DFT results

Formula & Space group & System & Method & Remark & Result \\
\hline
monoclinic HfO2 & P21/c & Lu on Hf's site next to Y on Hf's site, charge -1, spin 1/2, about C1 symmetry, nucleus: Y with 7 O at 2.17 to 2.34 Å, part of the defect, 2.34 Å from the atom with the most spin & DD-PBE0 on HSE06 geometries & this charge is never the stable one & net unpaired spin inside the atomic Voronoi polyhedron -0.005 electrons \\
indium gallium zinc oxide (ZnInGaO$_4$) & R3m, #160 & Sb replacing Ga (SbGa), modeled as ordered, q = +2 defects at 1E20/cm³, no phonon scattering by electrons or holes & HSE06 (partly with r2SCAN force constants) + T-matrix and Boltzmann transport & the same calculation in r2SCAN missed its lab check on dopants that give free carriers; the defect's scattering is probably a little low; the real, disordered material conducts heat much less well & average phonon-defect scattering rate at 1.5 THz 1.1 ns⁻¹ \\